Computed values

formula & symmetry & system & theory & remark & result \\
\hline
AuMg3N & Pm-3m, cubic & neutral gold-on-magnesium antisite (Au_Mg), 40-atom supercell & HSE06 hybrid DFT & - & DOS near E$_{F}$ (about ±0.4 eV) 0.272 states/eV per atom \\
Sc$_{2}$AuAg$_{3}$ & P4mm & Mg-on-Sc substitution (next to 9 Ag and 1 Au), 1 in every 8 substituted & HISS & - & DOS near E$_{F}$ (about ±0.4 eV) 0.337 states/eV per atom \\
Ta4AlC3 & P63/mmc & Cl substituting for C (site 1 of 2), 4.17% Cl & DFT-LDA & - & DOS near E$_{F}$ (about ±0.4 eV) 0.324 states/eV per atom \\
L12 TiPt$_{3}$ & Pm$\bar{3}$m & Mo-on-Pt substitution, 1 in every 24 substituted & HSE06 hybrid DFT & doubtful & DOS near E$_{F}$ (about ±0.4 eV) 0.309 states/eV per atom \\
PuRh3 & R-3m & - & PBEsol+SOC & doubtful: a missing or small moment may come from starting with too little spin, or none & DOS near E$_{F}$ (about ±0.4 eV) 2.280 states/eV per atom \\
Ti$_{5}$Te$_{4}$ & I4/m & Ga-on-Ti substitution (12-fold site), 1 in every 15 substituted & TPSS & - & DOS near E$_{F}$ (about ±0.4 eV) 0.816 states/eV per atom \\
MgZnRhO$_{4}$ & Imma & Fe-on-Rh substitution, 1 in every 4 substituted & r2SCAN meta-GGA & - & DOS near E$_{F}$ (about ±0.4 eV) 0.260 states/eV per atom; spin polarization ratio near the Fermi energy -62.52 %; total magnetic moment per cell 6.999 μB; largest atomic spin magnetic moment 3.349 μB \\
Rh4Ni & I4/mmm & - & HSE03 & - & DOS near E$_{F}$ (about ±0.4 eV) 1.019 states/eV per atom \\
Ca3Cu2Ni2As4 & P-3m1 & La substituting for Ca (next to 6 As and 6 Cu), 1 in 9 & DFT (PBEsol) & - & DOS near E$_{F}$ (about ±0.4 eV) 0.383 states/eV per atom \\
Mn$_{2}$Ga$_{2}$Ge & P$\bar{3}$m1 & neutral native Ge interstitial, calculated in a cell of 30 atoms & HSE06 hybrid DFT & - & DOS near E$_{F}$ (about ±0.4 eV) 0.354 states/eV per atom; spin polarization ratio near the Fermi energy -19.46 %; total magnetic moment per cell 37.18 μB; largest atomic spin magnetic moment 3.705 μB \\
Mo2Se3Te & Pm & - & HSEsol & doubtful: the average over energy may be far from the value at the Fermi level itself, and can even change the other way & DOS near E$_{F}$ (about ±0.4 eV) 0.130 states/eV per atom \\
purple plague (AuAl2) & Fm-3m & As substituting for Al, 1 in 16 & r2SCAN meta-GGA & - & DOS near E$_{F}$ (about ±0.4 eV) 0.267 states/eV per atom \\
HfPd$_{14}$Al & P4/mmm & - & HSE12s & - & DOS near E$_{F}$ (about ±0.4 eV) 0.591 states/eV per atom \\
VMoIr6 & P-6m2 & Cu substituting for Ir (site 2 of 2), 5.56% Cu & HSE06 hybrid DFT & - & DOS near E$_{F}$ (about ±0.4 eV) 0.395 states/eV per atom \\
Mg3LaAl8 & P3 & neutral Mg-on-Al antisite (site 2 of 4), 36-atom cell & LDA+SOC & - & DOS near E$_{F}$ (about ±0.4 eV) 0.446 states/eV per atom \\
Ba$_{2}$Ag$_{3}$GaAl$_{4}$ & P$\bar{4}$m2 & Mg-on-Ag substitution (4-fold site), dopant: Mg, 8.33% & r²SCAN+SOC & - & DOS near E$_{F}$ (about ±0.4 eV) 0.521 states/eV per atom \\
rock salt ScS & - & - & TM & - & DOS near E$_{F}$ (about ±0.4 eV) 0.515 states/eV per atom \\
Ti$_{4}$CoRu$_{5}$Ir$_{2}$Al$_{4}$ & I4mm & far configuration & HSE06 hybrid DFT & - & DOS near E$_{F}$ (about ±0.4 eV) 0.148 states/eV per atom \\
Mn$_{3}$N$_{2}$ & P4/mmm & Zn-on-Mn substitution (5-fold site), 1 in every 24 substituted & r2SCAN meta-GGA & - & DOS near E$_{F}$ (about ±0.4 eV) 0.290 states/eV per atom; spin polarization ratio near the Fermi energy 0.87 %; total magnetic moment per cell 4.346 μB; largest atomic spin magnetic moment 3.604 μB \\
TiW$_{2}$Mn & P4/nmm & Mo-on-Mn substitution, dopant: Mo, 12.5% & r2SCAN meta-GGA & - & DOS near E$_{F}$ (about ±0.4 eV) 0.574 states/eV per atom \\
Ca$_{2}$MgCu$_{3}$As$_{4}$ & P$\bar{4}$m2 & - & M06-SX & - & DOS near E$_{F}$ (about ±0.4 eV) 0.071 states/eV per atom \\
Zr$_{4}$PdAg & P4/mmm & neutral antisite Pd on the Zr sublattice (13-fold site), calculated in a cell of 24 atoms & SCAN+rVV10 & - & DOS near E$_{F}$ (about ±0.4 eV) 0.761 states/eV per atom \\
ordered Mg$_{0.125}$Cd$_{0.625}$Hg$_{0.25}$Te & Pm & - & DFT (PBEsol) & - & DOS near E$_{F}$ (about ±0.4 eV) 0.420 states/eV per atom \\
BaCu$_{2}$P$_{2}$ & Cmme & - & r2SCAN meta-GGA & - & DOS near E$_{F}$ (about ±0.4 eV) 0.352 states/eV per atom \\